DFT results

crystal; symmetry; case; method; result
ordered Zn₀.₇₅Cd₀.₂₅O; Cm; constrained to the Zn₃GeO₄ lattice; rev-vdW-DF2; "nearest-neighbor distance averaged over all atoms 2.004 Å; avg. NN distance at the Cd site (2 neighbors) 2.207 Å"
ordered AlP₀.₅As₀.₅; P4̄m2; constrained to the Ga₂PAs lattice; DFT (LDA); "nearest-neighbor distance averaged over all atoms 2.366 Å; avg. NN distance at the Al site (4 neighbors) 2.379 Å"
hafnium diboride (HfB₂); P6/mmm; constrained to the NbB₂ lattice; DFT-PBEsol; "nearest-neighbor distance averaged over all atoms 2.001 Å; avg. NN distance at the Hf site (12 neighbors) 2.428 Å"
NiAgAl₂; R3m; +3% (0001) biaxial strain, out-of-plane dimension fixed; DFT-PBE; "nearest-neighbor distance averaged over all atoms 2.623 Å; min. Ni–1NN distance 2.444 Å; longest Ni–X distance (X = first-shell neighbor) 2.444 Å"